{"formula": "thermal ALD of TiSi2 on Si-terminated C49-TiSi2(021) (axes a < c < b) from TiCpCl3, then SiH2Cl2", "case": "doses: 10 Pa for 2 s then 100 Pa for 10 s, with 5 s purges", "xc": "a mean-field microkinetic model on RPBE//rev-vdW-DF2 (worse than guessing on published processes)", "remark": "this model missed its lab check; the model has no sink for the precursor's carbon, so any that stays limits growth; some by-products' volatility is assumed; saturation is unsure, as dense layers rebuild the surface; no growth of TiSi2; that may be false, as this functional puts deposition too far uphill", "net Si growth per cycle (100 °C) [atoms/nm²]": 0.00, "net Ti growth per cycle (100 °C) [atoms/nm²]": 0.00, "net Si growth per cycle (200 °C) [atoms/nm²]": 0.00, "net Ti growth per cycle (200 °C) [atoms/nm²]": 0.00, "net Si growth per cycle (300 °C) [atoms/nm²]": 0.00, "net Ti growth per cycle (300 °C) [atoms/nm²]": 0.00}